Simulation summary

With DFT-LDA, we obtain for perovskite SrTiO3 with 3 Sr replaced by Nd and 3 Ti by Al in a supercell of 8 formula units (one SQS supercell relaxed to zero stress, P1 symmetry, a_pc ≤ b_pc ≤ c_pc, monodomain, fixed-strain response at T = 0 K) (remark: the same calculation in r2SCAN+rVV10 missed its lab check; the cell is polar, so this may be a frozen ferroelectric's response; omits the quantum motion that keeps real SrTiO3 non-polar) a minimum eigenvalue of the total (electronic + ionic) dielectric tensor of 38.7, a middle eigenvalue of the static dielectric tensor of 72.7 and a highest principal value of the static permittivity tensor of 93.4. Calculations on rutile TiO2 with 2 In for Ti and 1 W for Ti in 16 formula units (lowest arrangement found, stress-free, space group P1, the ideal rutile cell's axes a ≤ b, single domain at 0 K and fixed strain) with GGA-PBEsol (remark: the same calculation in r2SCAN+rVV10 missed its lab check; the rutile cell can't hold a distortion that may lower it; the cell is polar, so this may be a frozen ferroelectric's response; undoped rutile TiO2 comes out much too soft) yield a minimum eigenvalue of the total (electronic + ionic) dielectric tensor of 57.1, a middle eigenvalue of the static dielectric tensor of 143 and a highest principal value of the static permittivity tensor of 256.